Computed values

## NiSnIn in Imma, no. 74
TM results
density of states within about 0.2 eV of the Fermi energy: 0.465 states/eV per atom

## Mo2Ru4AgAl in R-3m, -1.2% uniaxial strain along [0001]
LDA results
density of states within about 0.2 eV of the Fermi energy: 0.368 states/eV per atom

## TaHfW<sub>3</sub> in I4mm, no. 107
LDA results
density of states within about 0.2 eV of the Fermi energy: 0.783 states/eV per atom

## Au2Ag3 in I4/mmm, at 3 GPa
r2SCAN results
density of states within about 0.2 eV of the Fermi energy: 0.250 states/eV per atom